Ga2Se2Te [I41md], Br substituting for Se, 1 in 16
functional: LDA
remark: doubtful: it includes the strain energy of another functional's geometry
substitution energy: 0.7 eV

Sc5Co2As [Fmmm], neutral As-on-Co antisite, 32-atom cell, from the pure elements
functional: WC
remark: doubtful: it includes the strain energy of another functional's geometry
formation energy: -2.4 eV